Crystal & Theory & Lowest q = 0 optical phonon frequency ν$_{opt}$ (minus sign if imaginary) [cm⁻¹] \\
\hline
WC-type MoP & SevenNet-0 (machine-learned potential) & 261.9 \\